First-principles data

According to PBE+D3(BJ), trigonal HfTiSSe3 (space group P3m1) (uniaxial strain ∥ [11-20]: -0.75%) has a volume per atom of 21.7 A^3/atom.